Calculated properties

Crystal & Functional & Result \\
\hline
pseudomorphic palladium on tantalum (110) & r²SCAN+rVV10 & lower principal misfit strain (positive if stretched) (against its own fcc (111)) -2.2 %; higher principal misfit strain (positive if stretched) (against its own fcc (111)) 19.7 %; biaxial misfit strain relative to bcc (110) at equal atomic volume (tensile positive) 6.7 % \\
pseudomorphic niobium on rhenium (0001) & r²SCAN+rVV10 & min(ε$_1$, ε$_2$) of the film vs its own bcc (110), tensile positive -16.5 %; most tensile principal misfit strain, measured from its own bcc (110) (compression negative) 2.3 %; film strain from lattice misfit, fcc (111) at the same volume per atom as the unstrained state (positive for tension) -6.2 % \\
pseudomorphic rhodium on molybdenum (110) & r²SCAN+rVV10 & lower principal misfit strain (positive if stretched) (against its own fcc (111)) -4.2 %; higher principal misfit strain (positive if stretched) (against its own fcc (111)) 17.3 %; biaxial misfit strain relative to bcc (110) at equal atomic volume (tensile positive) 4.5 % \\
epitaxial Nb film lattice-matched in plane to single-layer MoS$_2$ & r²SCAN+rVV10 & min(ε$_1$, ε$_2$) of the film vs its own bcc (110), tensile positive -3.7 %; most tensile principal misfit strain, measured from its own bcc (110) (compression negative) 18.0 %; film strain from lattice misfit, fcc (111) at the same volume per atom as the unstrained state (positive for tension) 8.1 % \\